First-principles data

Compound & Symmetry & Method & Result \\
\hline
Mg2AlNbO6 & Fm-3m & r²SCAN & computed smallest direct gap 2.493 eV \\
MgCdSe2 & I4_1/amd, tetragonal & GGA-PBEsol & highest zone-centre vibration of the computed cell 214.3 cm⁻¹ \\